DFT results

Within DFT (r2SCAN), an O atom (bonded to 2 Ga and 1 Zn; 2.89 Å from the defect) at an O vacancy holding one H (charge +1; as H on metal; the missing O was bonded to 2 Ga and 2 Zn; nearest metals Ga at 2.2 Å, Zn at 2.4 Å, Ga at 2.4 Å, Zn at 2.6 Å and Ga at 3.5 Å) in amorphous oxide of Ga and Zn in the atomic ratio 2:1 (remark: such values missed their lab check; a learned potential made the glass) is found to have a ¹⁷O quadrupole coupling C_Q (eQV_zz/h) of 4.21 MHz and a ηQ of 0.71. An O atom (bonded to 2 Ga and 1 Zn at 1.84 to 2.00 Å) in non-crystalline In–Ga–Zn oxide with [In]:[Ga]:[Zn] = 1:4:1 (defect-free, quenched sample 8) was studied in DFT (r2SCAN) (remark: such values missed their lab check; a learned potential made the glass), where its ¹⁷O quadrupole coupling C_Q (eQV_zz/h) equals 5.27 MHz and its ηQ equals 0.54. Within HSE06 on r2SCAN geometries, an O atom (bonded to 1 Ga and 3 Zn; 2.77 Å from the defect) at interstitial H (charge -1; as H on metal; nearest metals Zn at 1.7 Å, Zn at 1.8 Å, Zn at 2.3 Å, Zn at 2.4 Å and Zn at 2.7 Å) in amorphous oxide of Ga and Zn in the atomic ratio 1:1 (remark: such values missed their lab check; a learned potential made the glass; usually not the lowest form at this charge; includes a lasting rearrangement of the glass) is found to have a ¹⁷O quadrupole coupling C_Q (eQV_zz/h) of 3.63 MHz. An O atom (bonded to 2 In and 2 Ga; 2.89 Å from the defect) at an O vacancy (charge 0; the missing O was bonded to 2 Ga; nearest metals Ga at 1.6 Å, Ga at 1.7 Å, Ga at 2.6 Å, In at 3.3 Å and In at 3.5 Å) in amorphous oxide of In and Ga in the atomic ratio 1:2 was studied in HSE06 on r2SCAN geometries (remark: such values missed their lab check; a learned potential made the glass), where its ¹⁷O quadrupole coupling C_Q (eQV_zz/h) equals -2.99 MHz. Within LAK on r2SCAN geometries, an O atom (bonded to 3 In and 1 Zn; 2.96 Å from the defect) at an O vacancy with one H 4.6 Å away (charge +1; as H on metal; the missing O was bonded to 1 In and 3 Zn; the metals nearest to the vacant site are Zn at 1.9 Å, Zn at 2.3 Å, In at 2.6 Å, Zn at 2.9 Å and Ga at 3.2 Å) in a-InGaZnO₄ model prepared by cooling at 270 K/ps (remark: such values missed their lab check; a learned potential made the glass; includes a lasting rearrangement of the glass) is found to have a ¹⁷O quadrupole coupling C_Q (eQV_zz/h) of -1.84 MHz. Within LAK on r2SCAN geometries, an O atom (bonded to 1 Ga and 2 Zn; 1.79 Å from the defect) at interstitial H (charge -1; as a hydroxyl; nearest metals Zn at 2.4 Å, Ga at 2.4 Å, Zn at 2.4 Å, Zn at 2.7 Å and Ga at 3.1 Å) in non-crystalline In–Ga–Zn oxide with [In]:[Ga]:[Zn] = 2:1:3 (remark: such values missed their lab check; a learned potential made the glass; it may ionize in a larger cell; metals trap two of the electrons, and in HSE06 such forms are almost never as stable as charge +1) is found to have a ¹⁷O quadrupole coupling C_Q (eQV_zz/h) of 3.01 MHz. Within LAK on r2SCAN geometries, an O atom (bonded to 3 In; 3.01 Å from the defect) at interstitial H (charge +1; as a hydroxyl; nearest metals Zn at 2.4 Å, Ga at 2.4 Å, In at 2.6 Å, In at 2.6 Å and In at 2.7 Å) in non-crystalline In–Ga–Zn oxide with [In]:[Ga]:[Zn] = 1:2:1 (remark: such values missed their lab check; a learned potential made the glass) is found to have a ¹⁷O quadrupole coupling C_Q (eQV_zz/h) of 4.77 MHz. Within LAK on r2SCAN geometries, an O atom (bonded to 3 Ga; 2.64 Å from the defect) at interstitial H (charge -1; as H on metal; nearest metals Ga at 1.6 Å, Ga at 2.1 Å, Ga at 2.5 Å, Ga at 3.0 Å and Ga at 3.7 Å) in amorphous oxide of Ga and Zn in the atomic ratio 5:1 (remark: such values missed their lab check; a learned potential made the glass; usually not the lowest form at this charge; includes a lasting rearrangement of the glass; the sign means little, as η is near 1) is found to have a ¹⁷O quadrupole coupling C_Q (eQV_zz/h) of -4.36 MHz. Within HSE06 on r2SCAN geometries, an O atom (bonded to 3 Ga at 1.82 to 1.90 Å) (the higher in coupling of 2 such) in amorphous oxide of In and Ga in the atomic ratio 1:5 (defect-free, quenched sample 4) (remark: such values missed their lab check; a learned potential made the glass) is found to have a ¹⁷O quadrupole coupling C_Q (eQV_zz/h) of 5.25 MHz. An O atom (bonded to 2 In and 1 Ga at 1.82 to 2.17 Å) (the lower in coupling of 2 such) in amorphous In-Ga oxide (In:Ga = 3:1) (defect-free, quenched sample 6) was studied in DFT (r2SCAN) (remark: such values missed their lab check; a learned potential made the glass), where its ¹⁷O quadrupole coupling C_Q (eQV_zz/h) equals 4.47 MHz and its ηQ equals 0.73. An O atom (bonded to 1 In and 2 Ga; 2.78 Å from the defect) at an O vacancy holding one H (charge -1; as H on metal; the missing O was bonded to 1 In, 2 Ga and 1 Zn; nearest metals In at 1.6 Å, Ga at 2.0 Å, Ga at 2.1 Å, Zn at 2.7 Å and Ga at 3.5 Å) in non-crystalline In–Ga–Zn oxide with [In]:[Ga]:[Zn] = 2:3:1 was studied in DFT (r2SCAN) (remark: such values missed their lab check; a learned potential made the glass; it may ionize in a larger cell; metals trap two of the electrons, and in HSE06 such forms are almost never as stable as charge +1), where its ¹⁷O quadrupole coupling C_Q (eQV_zz/h) equals 4.41 MHz and its ηQ equals 0.56. Within HSE06 on r2SCAN geometries, an O atom (bonded to 4 In and 1 Ga at 1.95 to 2.56 Å) in amorphous oxide of In and Ga in the atomic ratio 2:1 (defect-free, quenched sample 8) (remark: such values missed their lab check; a learned potential made the glass) is found to have a ¹⁷O quadrupole coupling C_Q (eQV_zz/h) of 1.78 MHz.